DFT results

## CH2CHCCH(ads) on Ru(10-11)
rev-vdW-DF2 results
minimum bond length from adsorbed-species carbon to surface ruthenium: 2.05 angstrom
longest carbon-hydrogen bond length in the adsorbate: 1.14 angstrom
d_max(C-C) within the adsorbate: 1.46 angstrom